Calculated properties

r2SCAN molecular dynamics run on monoclinic ZrO₂(-111) hydroxylated with 4.5 bridging OH/nm², recoil ejection of Zr from the surface, kick along the outward normal to the Zr atom, which has 6 Zr-O bonds to the surface and lies 2.05 Å below the highest atom, 1.33 nm² cell at 0 K, one trajectory after a recoil of 23.0 eV, the departing fragment being the kicked atoms with any ligands that hung on them, less any that have broken away (remark: may be off, as the trajectory didn't conserve energy well) finished: spin moment integrated in the departing fragment's atomic spheres at 90.88 fs = 0.00 μB, spin moment integrated in the departing fragment's atomic spheres at 131.77 fs = 0.00 μB, spin moment integrated in the departing fragment's atomic spheres at 166.27 fs = 0.00 μB, spin moment integrated in the departing fragment's atomic spheres at 192.8 fs = 0.00 μB
r2SCAN molecular dynamics run on hydroxylated monoclinic HfO2(001), with 7.6 bridging OH per nm², then modified (OH replaced by F: 0.9 per nm²), recoil ejection of Hf from the surface, kick along the outward normal to the Hf atom, which has 5 Hf-O and 1 Hf-F bonds to the surface and lies 1.75 Å below the highest atom, 1.06 nm² cell at 0 K, one trajectory after a recoil of 17.22 eV, the departing fragment being the kicked atoms with any ligands that hung on them, less any that have broken away (remark: may be off, as the trajectory didn't conserve energy well) finished: spin moment integrated in the departing fragment's atomic spheres at 135.95 fs = 0.00 μB, spin moment integrated in the departing fragment's atomic spheres at 174.29 fs = 0.00 μB, spin moment integrated in the departing fragment's atomic spheres at 211.62 fs = 0.00 μB, spin moment integrated in the departing fragment's atomic spheres at 248.35 fs = 0.00 μB
r2SCAN molecular dynamics run on dimerized Si(100) (2×1) with a single H chemisorbed on every dimer atom, recoil ejection of SiH from the surface, kick 50° from the outward normal at a random open azimuth to the group SiH as a whole, which has 3 Si-Si bonds to the surface and whose Si lies 1.39 Å below the highest atom, 1.18 nm² cell at 0 K, one trajectory after a recoil of 10.14 eV, the departing fragment being the kicked atoms with any ligands that hung on them, less any that have broken away finished: spin moment integrated in the departing fragment's atomic spheres at 10.08 fs = 0.00 μB, spin moment integrated in the departing fragment's atomic spheres at 21.02 fs = 0.00 μB, spin moment integrated in the departing fragment's atomic spheres at 36.19 fs = 0.03 μB, spin moment integrated in the departing fragment's atomic spheres at 56.91 fs = 0.12 μB, spin moment integrated in the departing fragment's atomic spheres at 80.11 fs = 0.17 μB, spin moment integrated in the departing fragment's atomic spheres at 105.1 fs = 0.22 μB
r2SCAN molecular dynamics run on TiN(100) in which 8.4 N per nm² have been replaced by O, from an initially bare slab, recoil ejection of TiO3 from the surface, Ti at z_top − 0.36 Å (z_top = highest atom), TiO₃ kicked as one unit along the outward normal with its shared ligands, bonded to the surface via 2 Ti-N and 12 O-Ti, A = 0.71 nm², T = 0 K, 23.21 eV recoil, single trajectory, fragment = kicked atoms + ligands that went with them − any that came off finished: spin moment integrated in the departing fragment's atomic spheres at 80.59 fs = 0.95 μB, spin moment integrated in the departing fragment's atomic spheres at 104.56 fs = 0.21 μB, spin moment integrated in the departing fragment's atomic spheres at 167.63 fs = 0.09 μB, spin moment integrated in the departing fragment's atomic spheres at 170.15 fs = 0.11 μB, spin moment integrated in the departing fragment's atomic spheres at 199.08 fs = 0.12 μB
r2SCAN molecular dynamics run on monolayer of MoS2, then modified (S replaced by Cl: 2.9 per nm²), recoil ejection of Mo from the surface, kick along the outward normal to the Mo atom, which has 4 Mo-S and 2 Mo-Cl bonds to the surface and lies 1.90 Å below the highest atom, 1.40 nm² cell at 0 K, one trajectory after a recoil of 12.14 eV, the departing fragment being the kicked atoms with any ligands that hung on them, less any that have broken away finished: spin moment integrated in the departing fragment's atomic spheres at 140.9 fs = 2.52 μB, spin moment integrated in the departing fragment's atomic spheres at 174.57 fs = 2.78 μB, spin moment integrated in the departing fragment's atomic spheres at 211.35 fs = 2.55 μB, spin moment integrated in the departing fragment's atomic spheres at 307.38 fs = 2.12 μB, spin moment integrated in the departing fragment's atomic spheres at 369.62 fs = 2.38 μB, spin moment integrated in the departing fragment's atomic spheres at 407.02 fs = 1.71 μB
r2SCAN molecular dynamics run on initially clean Mo(110) surface with H at a coverage of 21.5 × 10¹⁴ cm⁻², recoil ejection of MoH from the surface, outward-normal kick to the whole MoH group incl. shared ligands, 10 Mo-Mo, 3 Mo-H and 1 H-Mo bonds to the surface, Mo 1.17 Å below the highest atom, 0.84 nm² cell, 0 K, single trajectory at 10.29 eV recoil, departing fragment = kicked atoms plus ligands still attached, minus any that broke away finished: spin moment integrated in the departing fragment's atomic spheres at 111.9 fs = 4.28 μB, spin moment integrated in the departing fragment's atomic spheres at 145.61 fs = 4.48 μB, spin moment integrated in the departing fragment's atomic spheres at 187.99 fs = 4.53 μB